rock-salt MgSe (space group Fm-3m), +3.6% uniaxial strain along [001]
functional: HSE06+BSE
refractive index n at 589 nm with electron-hole interaction: 2.807
experiment: unstrained MgSe (halite type, Fm-3m): refractive index = 2.48 (at 589 nm)

Cs2NaTlF6 (space group Fm-3m)
functional: MS2
computed bandgap: 4.11 eV

MnP-type PdSi, -2.4% [001] uniaxial strain
functional: PBEsol
D(E) averaged from about 0.2 eV below to about 0.2 eV above EF: 0.263 states/eV per atom
energy relative to the unstrained structure: 2.983 meV atom⁻¹
uniaxial stress σ (positive in tension): -2.737 GPa

Cl3 Hg1 I1 Na2 (space group P1), at the lattice parameters of Ag2HgCl3I
functional: r2SCAN+D3(BJ)
computed bandgap: 2.87 eV

MgCdZn3Te5 (space group R3m)
functional: PBEsol
remark: without LO-TO splitting
highest optical phonon frequency at Γ: 279 1/cm

orthorhombic V2O5 (space group Pmmn), ε_biax = -1.5% in the (100) plane
functional: r2SCAN+D3(BJ)
static k value: 18.8
experiment: unstrained V2O5 (Pmmn): static permittivity = 13.8

As1 Ca1 Li1 (space group I4/mmm)
functional: OFR2
D(E) averaged from about 0.2 eV below to about 0.2 eV above EF: 0.156 states/eV per atom

Al4 O7 Sr1 (space group C2/c), ε_biax = +1% in the (001) plane
functional: PBEsol
energy relative to the unstrained structure: 1.565 meV atom⁻¹
average in-plane stress (σxx + σyy)/2 (tensile > 0): 1.889 GPa

Nb4 Rh1 (space group R-3m)
functional: r²SCAN
formation enthalpy: -0.18 eV/atom

Li7TaO6 (space group R3)
functional: r2SCAN+rVV10+SOC
computed bandgap: 4.96 eV

Lu1 Nb2 O8 Sc1 (space group Cm)
functional: r²SCAN
average volume per atom: 14.3 Å³/atom

Cs1 Li1 Mn1 Te2 (space group I-4m2), ε_biax = -1.6% in the (001) plane
functional: HSEsol
remark: not the ground state
total magnetic moment per atom: 1.00 Bohr magnetons per atom